DFT results

Compound; System; Theory; Remark; Result
tetragonal (P42/nmc) ZrO2 with Ag on 6.25% of the cation sites and compensating vacancies on 4.69% of the O sites; stress-free, one quasi-random Zr30Ag2O61 cell; HSE06 on r2SCAN+rVV10 geometries; not checked against measurements; calculated energy band gap (counting any defect levels) 4.32 eV
amorphous ternary oxide containing indium and zinc in a mole ratio of 2 to 1; "O atom (bonded to 3 In; to 3 In and 1 Zn without the defect; 2.75 Å from the defect) at an O vacancy holding one H (charge -1; as H on metal; the missing O was bonded to 3 In; nearest metals In at 1.7 Å, In at 2.3 Å, In at 2.5 Å, In at 3.0 Å and In at 3.0 Å)"; LAK on r2SCAN geometries; "such values missed their lab check; a learned potential made the glass; the structure isn't a minimum in HSE06; it may ionize in a larger cell; metals trap two of the electrons, and in HSE06 such forms are almost never as stable as charge +1"; C_Q (e²qQ/h) of ¹⁷O 3.81 MHz